{"compound": "fluorine-covered α-cristobalite SiO2(101) at 4.9 F atoms/nm²", "system": "etch step (*O)SiF3 + CF3(g) → *O• + SiF3(CF3)(g) (CF3• breaking the last Si-O back bond, from the Si side; once the site has reacted with 2 HF), simulation cell of 1.63 nm²", "method": "transition-state theory on r2SCAN+rVV10", "remark": "this method missed its lab check on barriers; a lower path may exist; semilocal DFT tends to lower or remove radicals' barriers; the products lie above the transition state", "log10 of the rate of crossing the barrier in s⁻¹ (from the gas at 1 Torr, per free site, 25 °C)": -38.6, "log10 of the rate of crossing the barrier in s⁻¹ (from the gas at 1 Torr, per free site, 250 °C)": -21.3, "log10 of the rate of crossing the barrier in s⁻¹ (from the gas at 1 Torr, per free site, 600 °C)": -11.9, "log10 of the rate constant of crossing the barrier in s⁻¹ (from the adsorbed state, 25 °C)": -30.3, "log10 of the rate constant of crossing the barrier in s⁻¹ (from the adsorbed state, 250 °C)": -12.2}